HSE06 on r²SCAN+rVV10 geometries run on free-standing HfO₂ slab (parent phase: tetragonal P42/nmc, orientation: (110), cation layers: 4), indices defined for lattice constants 3.6, 3.6, 5.2 Å, nothing adsorbed, not allowed to lower its symmetry (remark: this method missed its lab check; keeps its phase only while its symmetry is held; the k-mesh can miss a band edge) finished: ionisation energy from the bulk band edge (mean of both faces) = 9.09 eV
PBE0-D3(BJ) run on gas-phase reaction LaCp3(NH3) → LaCp3 + NH3 finished: initial-state La-N bond length for the ligand that is lost = 2.686 angstrom, sum of Wiberg-Mayer bond orders to the leaving ligand = 0.35, relaxed stretching force constant of the bond being broken = 56 N/m, net Bader charge on the leaving group in the reactant = 0.05 e, electronic dissociation energy to unrelaxed fragments = 85 kJ mol⁻¹
ωB97M-V without VV10//ωB97X-D3(BJ) run on gaseous PH2(iPr), name: isopropylphosphine finished: dipole moment = 1.22 D
PBEsol ΔSCF on r²SCAN+rVV10 geometries run on uncovered (0001) face of ruthenium, C atom (bonded to O and Ru, and to 3 Ru of the surface; one of 3 alike) of intact adsorbed tricarbonyl(2,3-dimethylbutadiene)ruthenium, surface concentration Γ = 0.99 nm⁻² (remark: its lab check passed, but had no case like this; at best metastable, as a reacted form is lower) finished: C 1s binding energy (referenced to the Fermi level, calibrated to one measured line) = 285.55 eV
HSE06 on r²SCAN+rVV10 geometries run on 180° DW on (10-10) in wurtzite-type InN, zigzag 180° wall with IDB* atomic structure, +2% biaxial strain ⊥ P_s (remark: not checked against measurements; small changes of the gap are unreliable) finished: computed bandgap (of a single domain, on the supercell's k-mesh) = 0.63 eV, computed bandgap (with the walls, on the supercell's k-mesh) = 0.64 eV, E_VBM − E_VBM(single domain) = 0.00 eV, change in conduction band minimum from the single-domain value = 0.02 eV
HSE run on 3R-MoS2 (R3m), Hf on Mo's site finished: zero-phonon energy for electron capture at a centre of charge -1 = 0.79 eV, structural relaxation energy after a defect of charge -1 captures an electron = 0.03 eV, peak photon energy emitted if electron capture by the -1 charge state is radiative = 0.76 eV, full width at half maximum of the emission band at 300 K for electron capture at charge -1 = 0.09 eV
transition-state theory on optB88-vdW//r²SCAN+rVV10 run on a-SiO₂ slab with 4.1 surface OH per nm², reaction O-H* + Hf(MeCp)2Me(OMe) → O-Hf(MeCp)2Me* + MeOH (Hf(MeCp)2Me(OMe) = methoxo(methyl)bis(methylcyclopentadienyl)hafnium) at a full inhibitor layer of acetic acid (bound by AcOH + OH* → C2H3O2* + H2O; 3.4 per nm²), lateral cell area 1.45 nm², under 10 Pa of gas (remark: not checked against measurements; a spectator ligand has slipped on or left its metal; from a constrained structure, not a true saddle; one patch of a glass that a learned potential made; the slab has a lower form; with estimated vibrations) finished: log10 of the first-order rate constant for reaction of the adsorbed species, in s⁻¹, at 250 °C = -9.4
r²SCAN ΔSCF on r²SCAN+rVV10 geometries run on amorphous Al₂O₃ with a surface fluorine density of 7.2 nm⁻², surface F atom (bonded to Al, and to Hf of the adsorbate; 0.2 Å below the adsorbate-free surface's top heavy atom) beside intact adsorbed HfCl4, surface concentration Γ = 0.90 nm⁻² (remark: its lab check passed, but had no case like this; one small patch, and a learned potential made the glass; the surface is metastable, as it has a lower form; at best metastable, as a reacted form is lower) finished: F 1s binding energy (referenced to the vacuum level of the adsorbate-free surface, calibrated to one measured line) = 692.62 eV
ωB97X-D3(BJ) run on reactant complex (RC) for MoOCl₄ + C₆H₅OH → MoO(OC₆H₅)Cl₃ + HCl in the gas phase, singlet; second reactant: a molecular model of a phenolic hydroxyl; surface modeled: an oxidised carbon mask, or a resist finished: H–Cl separation for the bond created by the reaction = 2.78 angstrom, H-Cl MBO (bond formed on reaction) = 0.00
BEEF-vdW on rev-vdW-DF2 geometries run on bare W(110), ordered monolayer of the alcohol C8H18O (R-OH → RO* + ½ H2, R = octyl), 3.54 molecules per nm², 1 per cell (remark: this kind of calculation missed its lab check; such changes were mostly too negative) finished: work function difference (coated minus uncoated) = -1.86 eV
r²SCAN with HSE06 band edges run on tetragonal barium titanate, ruthenium substituting for titanium, under the most favourable growth conditions for the dopant, Δμ_Ru = -1.98 eV and Δμ_Ti = -8.73 eV relative to the elemental phases (remark: the perfect host is probably unstable at 0 K; not checked against measurements) finished: defect formation energy at the valence band maximum (q = +4) = -4.21 eV, defect formation energy at the valence band maximum (q = +3) = -3.58 eV, defect formation energy at the valence band maximum (q = +2) = -2.88 eV, defect formation energy at the valence band maximum (q = +1) = -1.97 eV, defect formation energy at the valence band maximum (q = 0) = 0.10 eV, defect formation energy at the valence band maximum (q = -1) = 2.33 eV
HSE run on RbAu3Ga2 (Pnma), r2SCAN structure, axes b < c < a finished: product of bulk resistivity and electron mean free path for current along a, with constant mean free path = 35.3 ×10⁻¹⁶ Ω m², ρ₀λ product along b (constant mean free path approximation) = 18.8 ×10⁻¹⁶ Ω m², ρλ along the c axis at constant λ = 60.2 ×10⁻¹⁶ Ω m², constant-mean-free-path ρλ (harmonic mean over the three principal axes) = 30.6 ×10⁻¹⁶ Ω m²
r²SCAN ΔSCF on HSE06 geometries run on m-HfO₂(001) on a-SiO₂, Hf atom (bonded to 6 O at 1.88 to 2.73 Å; 2.6 Å from the defect's centre; 0.7 Å into the monoclinic HfO2 from the interface) at an O vacancy (charge +2; 2.6 Å into the monoclinic HfO2 from the interface) in a stack (remark: atoms' shifts narrowly missed their lab check; one small model of the interface; the frozen core made Hf's shifts 21% too large in test molecules) finished: defect-induced shift in the Hf 4f binding energy of the same atom = 0.64 eV
rev-vdW-DF2 run on BH₂N(C(CH₃)(NCH(CH₃)₂))(CH(CH₃)₂)(ads) on Cu(111) finished: ΔE_ZPE,ads = -0.01 eV, net adsorbate charge (Bader partitioning of the electron density) = -0.24 e, ΔΦ_ads at an area of 1.41 nm² per adsorbate = -1.22 eV, wavenumber of the stiffest harmonic adsorbate mode = 3100 cm⁻¹
r²SCAN+rVV10//rev-vdW-DF2 run on the reaction HCOOH* → HCO* + OH* on Mo(110) precovered with 5.3 Cl per nm², 1.12 nm² cell (remark: the same calculation in rev-vdW-DF2 missed its lab check on clean surfaces' barriers; the layer rearranges into a higher form than its reference, and a lower one may exist; any barrier to entering the layer is left out) finished: transition-state energy relative to the gas-phase reactant = -0.92 eV
r²SCAN + Landauer transport run on Ni substituting for Al at the Σ3 (112)[1-10] symmetric tilt grain boundary in CsCl-type NiAl, number of solute atoms per unit GB area = 2.49 nm⁻² (remark: this method missed its lab check on pure metals' clean boundaries; may not be converged) finished: solute contribution to the specific grain boundary resistance = 0.073 fΩ m², AR = 0.364 fΩ m², mean reflection coefficient for electrons = 27.6 %, area-normalised Landauer conductance, G/A = 0.7580 ×10¹⁵ S/m²
r²SCAN run on HZO (Pc, no. 7), silicon substituting for hafnium, atomically ordered alloy, global-minimum geometry for each charge state q (remark: the supercell may bias an open shell's anisotropy; not checked against measurements) finished: gradient of formation energy against tensile biaxial strain, (001) plane, charge -1, p-type limit (E_F at VBM) = -62 meV/%, strain derivative of the defect formation energy under uniaxial tension along [100], charge state -1, Fermi level at the VBM = 0 meV/%
r²SCAN with a full core hole run on underdense amorphous InGaZnO₄ of density 5.24 g/cm³, mean spectrum of 8 random O atoms, pristine structure from quench run 2, 1 eV line broadening, absolute energy scale set by the measured peak of ZnO (remark: not checked against measurements; a learned potential made the glass) finished: O K-edge XANES peak cross-section (only peak) = 1.14 Mb
B3LYP-D4/C-PCM run on aqueous cleavage of the Si-H bond of Si(OSiH3)3-H (a cluster model of silicon's native oxide) by HF with HCl, reactants plus 3 explicit H2O, preformed etchant complex conc. 1 M, associative mechanism (remark: this method missed its lab check) finished: Gibbs free energy increase at 25 °C between the two points that define the ωB97M-V barrier = 111.7 kJ mol⁻¹
HSE run on wurtzite ZnO (P63mc), F on O's site next to a vacancy of Zn, charge 0, spin 1/2, about C1 symmetry, nucleus: Zn with 4 O at 1.93 to 2.01 Å, 2.01 Å from the atom with the most spin (remark: the isotropic part lacks core polarization) finished: isotropic part of the zinc-67 hyperfine coupling = -18.1 MHz, b(⁶⁷Zn) (hyperfine convention A∥ = a + 2b) = 2.26 MHz
CCSD(T)//PBE0-D3(BJ) run on gas-phase reaction IrCp(chd) + H2 → IrH(chd) + CpH, chd: 1,3-cyclohexadiene (remark: not checked against measurements) finished: 298 K reaction enthalpy = 248.3 kJ mol⁻¹
DD-PBE0 + transition-state theory with r²SCAN prefactors run on oxygen vacancy in 2:1:3 amorphous In-Ga-Zn oxide (In:Ga:Zn cation ratio), 162-atom model no. 6 (remark: a learned potential made the glass; not checked against measurements) finished: activation energy of diffusion for the defect in the +2 charge state, 100–400 °C = 1.30 eV, log10 of the diffusion prefactor in cm²/s (charge +2, 100 to 400 °C) = -1.5
r²SCAN+rVV10 run on one Ti atom on free-standing monolayer h-BN with a four-atom hole (one N and its three neighbours) whose 6 rim atoms are replaced by O, at the transition state for passing through finished: perpendicular distance from the mid-plane of the sheet = 0.02 angstrom, net atomic charge of Ti from Bader analysis = 0.78 e, μ_Ti (Hirshfeld) = 2.41 μB, total spin moment of the cell = 2 μB, d_min(Ti–O) = 2.35 angstrom, d_min(Ti–B) = 2.74 angstrom
ωB97M-V//ωB97X-D3(BJ) run on gaseous TaCl4(dmae), name: tetrachloro(2-dimethylaminoethoxo)tantalum finished: cation energy change on optimisation from the neutral molecule's geometry = -0.96 eV, ΔE_relax (anion, neutral geometry → anion geometry) = -0.30 eV